First-principles data

[HSE06] Cu2FeI4 (I-42m): ΔEf = -0.56 eV per atom
[MACE-MPA-0 (machine-learned potential)] Ag2In4Ni2Bi3Sb (C2): ΔEf = 0.06 eV per atom
[PBEsol+D3] Mg3ZnSi2O8 (R-3m) (remark: doubtful: it includes the strain energy of another functional's geometry): ΔEf = -2.68 eV per atom
[PBEsol] RbIrSe2 (R-3m): ΔEf = -0.61 eV per atom
[HSE06] RuAl7 (P2/m): ΔEf = -0.20 eV per atom
[MACE-MPA-0 (machine-learned potential)] MgZr3N (Pm-3m): ΔEf = -0.75 eV per atom
[rVV10] PdSiS3 (C2/m): ΔEf = -0.62 eV per atom
[LDA] Sn6Se5Te (C2/m) (remark: doubtful: it includes the strain energy of another functional's geometry): ΔEf = -0.38 eV per atom
[r²SCAN] Ba3Sn2O7 (Cmmm): ΔEf = -2.47 eV per atom
[SCAN+rVV10] ZrNiGe (P-62m) (remark: doubtful: it includes the strain energy of another functional's geometry): ΔEf = -0.84 eV per atom
[r²SCAN] Pt2PdSn (P4/mmm): ΔEf = -0.45 eV per atom
[PBEsol] MoRh (P4/mmm): ΔEf = -0.20 eV per atom
[HSE06] ZnAlAsS (R3m) (remark: doubtful: it includes the strain energy of another functional's geometry): ΔEf = -0.79 eV per atom
[AM05] MgZn3Se2Te2 (Pm): ΔEf = -0.56 eV per atom
[AM05] MgCdSi2Sb4 (I-4): ΔEf = 0.04 eV per atom
[PBEsol] Hg4Se3Te (Amm2): ΔEf = -0.18 eV per atom